First-principles data

Within DFT-HSE06, BiB3O6 (Pca21) is found to have a total magnetic moment per atom of 0.00 μB per atom. the tetragonal Mn<sub>3</sub>P (1 1 0) surface (I-4) was studied in DFT-r2SCAN, where its surface energy γ equals 1.12 J m-2. Within r2SCAN+rVV10, the orthorhombic CsMgBi (0 1 0) surface (Pnma) is found to have a surface energy γ of 0.37 J m-2. monoclinic CaLaMgTaO<sub>6</sub> (Pc) was studied in DFT-HSE06, where its total magnetic moment per atom equals 0.00 μB per atom. Within RPBE, the (001) surface of Cr5Se8 (C2/m) (slab: large) is found to have a ΔE_H (RPBE) of -0.07 eV, an energy of adsorption of OH (GGA-RPBE) of 0.39 eV and a difference in adsorption energy (H minus OH) calculated with the RPBE functional of -0.46 eV. tetragonal HfZrRu<sub>4</sub>Si<sub>2</sub> (P4/mmm) was studied in DFT-r2SCAN, where its theoretical density equals 10.37 g/cm^3, its decomposition energy (negative if stable) equals 2 meV/atom and its cohesive energy E<sub>c</sub> equals 6.64 eV atom⁻¹. Within DFT-r2SCAN, monoclinic Pt<sub>3</sub>Ge (C2/m) is found to have a modulus of elasticity in shear of 51 GPa and an E of 143 GPa. Within DFT-r2SCAN, AcRh2Si2 (I4/mmm) is found to have a B<sub>0</sub> of 108 GPa. Within DFT-r2SCAN, Sc2SiSb (Cmcm) is found to have an E<sub>f</sub> of -0.90 eV atom⁻¹. Within r2SCAN+rVV10, KGaAl4O2N4 (I-4m2) is found to have an E<sub>f</sub> of -1.83 eV atom⁻¹. Within DFT-r2SCAN, the (110) surface of La7Sc8ThO24 (Pm) is found to have a surface energy γ of 1.20 J m-2. trigonal BaHf<sub>2</sub>N<sub>3</sub> (P-3m1) was studied in DFT-PBEsol, where its B<sub>0</sub> equals 176 GPa. the monoclinic Pd<sub>6</sub>AsS (1 0 1) surface (C2) was studied in DFT-r2SCAN, where its ΔE<sub>ads</sub> of undissociated H<sub>2</sub> at the r²SCAN level equals -0.19 eV. In experiments on Ga2S3 (Cc), the formation enthalpy is -516.3 kJ/mol (298 K). monoclinic Ga<sub>2</sub>S<sub>3</sub> (C2/m) was studied in DFT-r2SCAN, where its E<sub>f</sub> equals -0.70 eV atom⁻¹. Within r2SCANh, kesterite Cu2ZnGeS4 is found to have a volume per atom of 18.5 Å³ per atom. Within DFT-r2SCAN, the tetragonal Mg<sub>2</sub>Cd<sub>14</sub>TeS<sub>15</sub> (0 0 1) surface (P4/mmm) is found to have a surface energy γ of 0.31 J m-2.